At the HSE06 level, the (001) surface of α-TeVO4 [P21/c] (18.1 Å film) shows an ionization energy of 6.54 eV. According to HSE06, ordered IrSbSe0.5S0.5 [P21] has a computed band gap of 2.03 eV. At the WC level, Ag5Ga4 [I4/mmm] (remark: doubtful: it includes the strain energy of another functional's geometry) shows a formation energy of 0.01 eV per atom. According to r²SCAN+rVV10, the neutral Ga vacancy (V_Ga) (site 1 of 2) in ordered Ga0.75Al0.25BN2 [Cm] (32-atom supercell, elemental reference states) has a formation energy of 5.50 eV. According to HSE06, a (101) thin film of La3N6Ta2 (thickness ≈ 12 Å, Cr substituted for the outermost Ta) has a computed band gap of 0.00 eV. According to PBEsol, CuC2NH2Br [P-1] has a computed band gap of 0.90 eV. According to GAM, Co8Si [I4/mmm] has a density of states within about 0.4 eV of the Fermi level of 1.076 states/eV per atom, a spin polarisation near the Fermi level of -70.25 % and a largest spin moment on one atom of 1.738 μB. At the vdW-DF-cx level, a substitutional Y impurity at the La site (Y_La) in I2La2Pb [P-3m1] (substituted fraction x = 1/14) (remark: doubtful: it includes the strain energy of another functional's geometry) shows a substitution energy of 0.20 eV. At the HSEsol+SOC level, a (100) thin film of NSb2Sr4 (around 10 Å in thickness, indices relative to the ordered structure's axes, outermost Sb exchanged for Bi) shows a density of states within about 0.2 eV of the Fermi level of 0.555 states/eV per atom. According to r²SCAN+SOC, a substitutional Ti impurity at the Zr site (Ti_Zr) in ordered Hf0.5Zr0.5Sb0.5As0.5 [P63mc] (substituted fraction x = 1/8) (remark: doubtful: it includes the strain energy of another functional's geometry) has a substitution energy of 0.72 eV. At the r2SCAN level, Br3CsIn [P-1] shows a formation energy of -1.55 eV per atom. At the HISS level, FeNi8Pt2 [C2/m] shows a computed band gap of 0.00 eV. At the r2SCAN level, GaIrRuV [F-43m] shows a volume of 13.6 Å³ per atom. At the HISS+SOC level, H6RuSr2 (110) [Fm-3m] (10.6 Å thin film) shows an electron affinity of 1.66 eV. According to rev-vdW-DF2, Bi substituting for Si in Nb3Si2 [P4/mbm] (1 in 12) has a density of states within about 0.4 eV of the Fermi level of 0.613 states/eV per atom. According to LDA, AuLaN [P4/nmm] has a density of states within about 0.4 eV of the Fermi level of 0.343 states/eV per atom. According to r2SCAN, the neutral C vacancy (V_C) (next to 1 Si and 3 Ti) in C5Si3Ti2 [Imm2] (50-atom supercell, elemental reference states) has a formation energy of 2.23 eV. At the r2SCAN level, CuMg5 (10-10) [P-62m] (18.4 Å thin film) shows a surface energy of 0.89 J/m². At the PBEsol level, a substitutional Se impurity at the S site (Se_S) in CNb2S MAX phase (substituted fraction x = 1/8) shows a substitution energy of 0.82 eV. According to PBEsol, the (010) surface of Ba3In4Ge2 [C2/m] (9.5 Å film) has a mean distance to the nearest neighbour of 2.948 Å, a distance between the film's outermost nuclei of 7.518 Å and a shortest distance between two atoms of 2.672 Å. According to MACE-MPA-0 (machine-learned potential), Cs2AgFeCl6 [Fm-3m] (remark: not the ground state; without LO-TO splitting) has a highest zone-center phonon of 265 cm⁻¹. At the r2SCAN level, GeTiZr [I4/mmm] shows a density of states within about 0.4 eV of the Fermi level of 0.931 states/eV per atom. According to PBEsol, CoO6OsSr2 (100) [I4/m] (5.5 Å thin film) (remark: doubtful) has a computed band gap of 0.00 eV. According to PBEsol, Ruddlesden-Popper F7K3Ni2 (remark: not the ground state; doubtful) has a computed widest gap near the Fermi level of 1.046 eV. At the PET-OMat-S (machine-learned potential) level, Cd2SSe2Zn (11-20) [P3m1] (8.3 Å thin film) shows a surface energy of 0.27 J/m². According to HSE06, IrSiZr (100) [Pnma] (9.8 Å thin film) (remark: doubtful: it includes the strain energy of another functional's geometry) has a surface energy of 2.66 J/m². At the HSE06 level, a substitutional Pt impurity at the Pd site (Pt_Pd) (site 2 of 3) in GaPd4Sn3Y2 [C222] (substituted fraction x = 1/12) shows a substitution energy of -0.07 eV. At the r²SCAN+D4 level, Ruddlesden-Popper Cd2Cl7Rb3 (100) (7.8 Å thin film) shows an electron affinity of 3.09 eV. According to SevenNet-0 (machine-learned potential), Ga substituting for In in CaLaZnIn [F-43m] (1 in 8) has a substitution energy of -0.11 eV. According to PET-MAD-S 1.6 (machine-learned potential), AsMgRu [P-62m] (remark: without LO-TO splitting) has a highest zone-center phonon of 299 cm⁻¹. At the r2SCAN level, Mg2BeRh5B2 [P4/mbm] shows a density of states within about 0.4 eV of the Fermi level of 0.307 states/eV per atom. At the HSE06 level, D03-ordered AlFe3 shows a density of states within about 0.4 eV of the Fermi level of 0.527 states/eV per atom, a spin polarisation near the Fermi level of -57.41 % and a largest spin moment on one atom of 2.953 μB. Experiment gives AlFe3 (Fm-3m) an ordered moment of 1.46 μB (D03, for Fe, Fe1 site).